First-principles data

- antipolar Pbca phase of HfO2 with 6.25% Si substitution on the cation sublattice, in-plane cell vectors of the polar phase's (001) plane scaled by +2% biaxial strain, own orientation of lowest energy, one special quasi-random Hf30Si2O64 cell: HSE06 on r2SCAN+rVV10 geometries (remark: not checked against measurements) calculated band gap (counting any defect levels) 5.61 eV
- Hf0.5Zr0.5O2 (Pca2₁) doped with Ge at 6.25% of the cation sublattice, in-plane cell vectors of the polar phase's (001) plane scaled by -2% biaxial strain, own orientation of lowest energy, one special quasi-random Hf15Zr15Ge2O64 cell: HSE06 on r2SCAN+rVV10 geometries (remark: not checked against measurements) calculated band gap (counting any defect levels) 5.48 eV
- 5-layer stack of MoS2 in AbA BcB CbC BaB AcA stacking, stacking written from the bottom layer up, anion sites capitalized: optB86b-vdW (remark: not checked against measurements) calculated band gap 0.95 eV
- wurtzite AlN with Er on 4.17% of the cation sites, stress-free, one quasi-random Al46Er2N48 cell: DFT-HSE06 (remark: this method missed its lab check; 4f levels left out) calculated band gap (counting any defect levels) 5.42 eV
- wurtzite GaN co-doped with Be (8.33% of cation sites) and Sn (8.33% of cation sites), cell and ions relaxed to zero stress, single Ga40Be4Sn4N48 SQS cell: DFT-HSE06 (remark: this method missed its lab check) calculated band gap (counting any defect levels) 2.64 eV
- antipolar orthorhombic (Pbca) ZrO2 with Ga on 12.5% of the cation sites and compensating vacancies on 3.12% of the O sites, stress-free, one quasi-random Zr28Ga4O62 cell: HSE06 on r2SCAN+rVV10 geometries (remark: not checked against measurements) calculated band gap (counting any defect levels) 5.23 eV
- Sr-doped polar orthorhombic HfO2 (Pca2₁) with Sr on 3.12% of cation sites and charge-compensating vacancies on 1.56% of O sites, uniform cation-plane-crossing switching path through Pbcm (oxygen crosses), (111) film, ε_biax = +3%, one quasirandom Hf31SrO63 cell: HSE06 on r2SCAN+rVV10 geometries calculated band gap (at the transition state) 5.05 eV
- polar orthorhombic (Pca21) ZrO2 with Sr on 3.12% of the cation sites and compensating vacancies on 1.56% of the O sites, (001) film at 0% biaxial strain, one quasi-random Zr31SrO63 cell, uniform polarization reversal through the tetragonal structure: HSE06 on r2SCAN+rVV10 geometries calculated band gap (at the transition state) 5.33 eV
- tetragonal (P42/nmc) HfO2 with La on 12.5% of the cation sites, Ti on 6.25% of the cation sites and compensating vacancies on 3.12% of the O sites, stress-free, one quasi-random Hf26La4Ti2O62 cell: HSE06 on r2SCAN+rVV10 geometries (remark: not checked against measurements; the tetragonal cell is distorted, and is tetragonal only on average) calculated band gap (counting any defect levels) 4.80 eV
- HfO2 (Pca2₁) doped with Ti at 6.25% of the cation sublattice, in-plane cell vectors of the polar phase's (001) plane scaled by +3% biaxial strain, own orientation of lowest energy, one special quasi-random Hf30Ti2O64 cell: DFT-PBEsol (remark: not checked against measurements) calculated band gap (counting any defect levels) 3.09 eV
- polar orthorhombic (Pca21) Hf0.5Zr0.5O2 with La on 6.25% of the cation sites and compensating vacancies on 1.56% of the O sites, (001) film at +2% biaxial strain, one quasi-random Hf15Zr15La2O63 cell, lowest unconstrained path found for polarization reversal in 32 formula units: HSE06 on r2SCAN+rVV10 geometries calculated band gap (at the transition state) 4.98 eV
- HfO2 in the orthorhombic Pbcn structure with 6.25% La and 3.12% W substitution on the cation sublattice, cell and ions relaxed to zero stress, single Hf29La2WO64 SQS cell: HSE06 on r2SCAN+rVV10 geometries (remark: not checked against measurements) calculated band gap (counting any defect levels) 4.43 eV
- Al-doped antipolar orthorhombic Pbca ZrO2 with 6.25% Al on the cation sites and 1.56% charge-compensating O vacancies on the O sites, in-plane cell vectors of the polar phase's (111) plane scaled by -1% biaxial strain, own orientation of lowest energy, one special quasi-random Zr30Al2O63 cell: DFT-r2SCAN (remark: not checked against measurements) calculated band gap (counting any defect levels) 4.19 eV
- triclinic RuP4: RPBE//rev-vdW-DF2 (remark: on a k-mesh that can miss the band edges) calculated band gap 1.13 eV [experiment: band gap = 0.64 eV (h, triclinic, powder, 400 to 550 K, thermal gap, twice the resistivity activation energy, resistivity vs temperature)]
- vacancy-compensated Ca-doped ZrO2 (monoclinic, P21/c) with 3.12% Ca on cation sites and 1.56% vacancies on O sites, in-plane cell vectors of the polar phase's (111) plane scaled by +3% biaxial strain, own orientation of lowest energy, one special quasi-random Zr31CaO63 cell: DFT (LDA) (remark: not checked against measurements) calculated band gap (counting any defect levels) 3.52 eV
- 5-layer stack of H-MoTe2 in AbA CaC AbA CaC AbA stacking, stacking written from the bottom layer up, anion sites capitalized: HSE06 on r2SCAN+rVV10 geometries (remark: not checked against measurements) calculated band gap 1.34 eV